{"formula": "Sc6SnSe5", "sg": "C2/m", "case": "Ta substituting for Sc (site 1 of 2), 1 in 24", "xc": "DFT-r2SCAN", "electronic density of states near the Fermi level (within about 0.4 eV) [states/eV per atom]": 0.513}
{"formula": "Pb2Sn2ZnNi2", "sg": "No. 8", "xc": "DFT-PBEsol", "electronic density of states near the Fermi level (within about 0.4 eV) [states/eV per atom]": 0.431, "enthalpy of mixing ΔH_mix from the R-3m end members Ni2ZnSn4 and Ni2ZnPb4 [meV per atom]": 18.89}
{"formula": "B2 ZrCo", "sg": "Pm-3m", "case": "(110) surface, 11.1 Å film", "xc": "DFT-r2SCAN", "remark": "not the ground state", "total magnetic moment per atom [μ_B/atom]": 0.32}
{"formula": "thallium monofluoride (TlF)", "sg": "No. 57", "case": "two-dimensional crystal, 2-layer slab", "xc": "DFT (LDA)", "ionisation energy [eV]": 5.92}
{"formula": "Sn2Pb3Se5", "case": "(010)-oriented slab, roughly 9 Å in thickness, a {100} face of the cubic parent, outermost tin substituted with magnesium", "xc": "DFT-HSE06", "ionisation energy [eV]": 4.64}
{"formula": "Co4Fe", "case": "(0001)-oriented slab, roughly 8 Å in thickness, a {111} face of the cubic parent, outermost cobalt substituted with manganese", "xc": "vdW-DF2", "total magnetic moment per atom [μ_B/atom]": 2.26}
{"formula": "Cu2LuLaO2Se2", "sg": "No. 99", "case": "antimony substituting for selenium (Sb_{Se}) (site 2 of 2), 1 of 8 replaced", "xc": "SevenNet-0 (machine-learned potential)", "substitutional energy [eV]": 1.76}
{"formula": "MgGa2SiAs4", "sg": "I-42m", "xc": "DFT-PBEsol", "volume per atom [A^3/atom]": 23.1}
{"formula": "MnCo3B2", "sg": "Fmm2", "case": "(110) surface, 7.2 Å film", "xc": "DFT-HSE06", "total magnetic moment per atom [μ_B/atom]": 1.33}
{"formula": "Al4Ni2Co3Ru3", "sg": "No. 10", "case": "(1 0 0)-oriented surface, t_film = 18.2 Å", "xc": "PBEsol+DMFT", "computed band-gap energy [eV]": 0.00}
{"formula": "AlInS2", "sg": "No. 12", "case": "iodine substituting for sulfur (I_{S}) (2-fold site), 1 of 16 replaced", "xc": "r2SCAN+SOC", "remark": "doubtful: it includes the strain energy of another functional's geometry", "substitutional energy [eV]": 1.05}
{"formula": "CaV2O6", "sg": "C2/c", "case": "(001) surface, 11.1 Å film", "xc": "DFT-HSE06", "nearest-neighbor distance averaged over all atoms [Å]": 1.737, "distance between the top and bottom atomic planes of the slab [Å]": 10.76, "smallest interatomic separation [Å]": 1.618}
{"formula": "Nb3Ta5Ba2O12", "sg": "No. 69", "xc": "SevenNet-l3i5 (machine-learned potential)", "shear modulus (VRH average) [GPa]": 78.24, "Young's modulus (Voigt–Reuss–Hill average) [GPa]": 203.6, "frequency of the highest optical mode at Γ in the computed cell [cm⁻¹]": 623.1, "enthalpy of mixing ΔH_mix from the P4/mmm end members BaNb4O6 and BaTa4O6 [meV per atom]": -19.04, "VRH Poisson's ratio": 0.301, "polycrystalline longitudinal sound velocity [km/s]": 5.460}
{"formula": "FeRhCoGa", "sg": "F-43m", "case": "(110) surface, 8.2 Å film", "xc": "PBEsol+DMFT", "maximum long-time d-shell magnetic moment in the paramagnetic phase [Bohr magnetons]": 2.814, "maximum instantaneous local moment of a d shell [Bohr magnetons]": 2.960}
{"formula": "YAgZrS4", "sg": "Imma", "case": "I substituting for S (next to 1 Ag, 2 Y and 1 Zr), 1 in 16", "xc": "DFT-HSE06", "computed largest gap near E_F [eV]": 1.468, "computed energy gap between occupied and unoccupied states [eV]": 0.000}
{"formula": "Ti2ZrSi2", "sg": "No. 127", "xc": "DFT-PBEsol", "volume per atom [A^3/atom]": 15.9}
{"formula": "AlCu2Ni", "sg": "No. 119", "case": "neutral aluminum-on-nickel antisite defect (Al_{Ni}), calculated in a cell of 32 atoms", "xc": "rVV10", "electronic density of states near the Fermi level (within about 0.4 eV) [states/eV per atom]": 0.399}
{"formula": "CsTe2O6", "sg": "No. 227", "case": "neutral hydrogen interstitial (H_{i}), pure-element reservoirs, 36-atom supercell", "xc": "DFT-r2SCAN", "remark": "doubtful: the cells may differ in a second way, such as a distortion that only some of them made, so their differences needn't come from the stated change", "defect formation energy [eV]": -0.10}
{"formula": "AgSr2", "sg": "No. 140", "case": "(1 0 1)-oriented surface, t_film = 7.9 Å", "xc": "v2-sregTM", "electron work function [eV]": 2.64}
{"formula": "Ba4N2FBr", "sg": "R-3m", "xc": "DFT-HSE06", "computed largest gap near E_F [eV]": 1.953, "computed energy gap between occupied and unoccupied states [eV]": 1.953}
{"formula": "Sn4Te5", "sg": "P-3m1", "case": "S substituting for Te (site 1 of 3), 5% S", "xc": "r2SCAN+rVV10", "electronic density of states near the Fermi level (within about 0.4 eV) [states/eV per atom]": 0.439}
{"formula": "Sn3TaSSe7", "sg": "No. 6", "xc": "rev-vdW-DF2", "remark": "doubtful: it includes the strain energy of another functional's geometry", "formation energy [eV atom⁻¹]": -0.47}
{"formula": "Rb4K4Ag4AsP3", "sg": "Cm", "xc": "CAM-B3LYP", "computed band-gap energy [eV]": 4.24}
{"formula": "AgMgF4", "sg": "No. 14", "xc": "DFT (LDA)", "remark": "doubtful: it includes the strain energy of another functional's geometry", "formation energy [eV atom⁻¹]": -2.50}